First-principles data

compound, symmetry, system, functional, density of electronic states g(E) within roughly 0.2 eV on either side of the Fermi level [states/eV per atom]
Ta2Nb7, "C2/m, #12", 8 GPa, DFT-r2SCAN, 1.313